Simulation summary

Calculations on GaP (F-43m) with Si on 3.12% of the P sites (7.7×10²⁰ cm⁻³) (periodic array of neutral dopants, at the undoped r2SCAN lattice, no spin-orbit coupling) with DFT (r2SCAN) (remark: not checked against measurements) yield a calculated intrinsic band gap of the host material of 1.850 eV.

With rev-vdW-DF2 with spin-orbit coupling, we obtain for a 5-layer stack of InSe in AbbA BccB CaaC BccB CaaC stacking (sites lettered from the bottom, anions in capitals) (remark: not checked against measurements) a site-averaged electrostatic potential difference φ_2 − φ_1 (layers indexed bottom to top) of 13.0 mV, a site-averaged electrostatic potential difference φ_3 − φ_2 (layers indexed bottom to top) of -5.6 mV, a site-averaged electrostatic potential difference φ_4 − φ_3 (layers indexed bottom to top) of 11.2 mV and a site-averaged electrostatic potential difference φ_5 − φ_4 (layers indexed bottom to top) of -31.6 mV.

Calculations on an O vacancy with added NH near the interface of SiO2 on the polar faces of 4H-SiC (a-SiO2, 0.9 Å from interface 1 with the Si-terminated (0001) face of 4H-SiC) with HISS (remark: one site in one model; not checked against measurements) yield a binding energy (positive if bound) relative to a free NH radical, charge 0 before and after of 6.29 eV, a binding energy (positive if bound) relative to a free NH radical (Fermi level at the VBM of 4H-SiC) of 4.94 eV, a binding energy (positive if bound) relative to a free NH radical (Fermi level at mid-gap of 4H-SiC) of 6.29 eV and a binding energy (positive if bound) relative to a free NH radical (Fermi level at the CBM of 4H-SiC) of 6.29 eV.

With rev-vdW-DF2, we obtain for an ordered monolayer of the thiol C6H5F9S (R-SH → RS* + ½ H2, R = 1H,1H,2H,2H-perfluorohexyl) on pristine Co(0001) (3.17 molecules/nm², 1 per cell) (remark: not checked against measurements) an average reaction energy per adsorbate (uncoated surface and gas as reference, negative = favourable) of -2.09 eV, an area-normalised energy of reaction between the uncoated substrate and the vapour (negative when exothermic) of -6.6 eV/nm² and a φ (uncoated substrate) of 5.23 eV.